Computed values

B1 MgO, Cr substituting for Mg, q = +2, S = 1, near-C2h point group | r²SCAN on HSE06 geometries | integrated spin density summed over all Cr sites: 1.96 electrons | integrated spin density summed over all Mg sites: 0.01 electrons | integrated spin density summed over all O sites: 0.03 electrons
zinc blende GaP, Cr substituting for Ga, q = 0, S = 3/2, approximately C_3v symmetry | DD-PBE0 on HSE06 geometries | integrated spin density summed over all Cr sites: 3.15 electrons | integrated spin density summed over all Ga sites: 0.14 electrons | integrated spin density summed over all P sites: -0.29 electrons
sinoite (N2OSi2), Cr substituting for Si, -2 charge state, S = 2, near-C1 symmetry | HSE | integrated spin density summed over all Cr sites: 3.62 electrons | integrated spin density summed over all N sites: 0.18 electrons | integrated spin density summed over all O sites: 0.10 electrons | integrated spin density summed over all Si sites: 0.10 electrons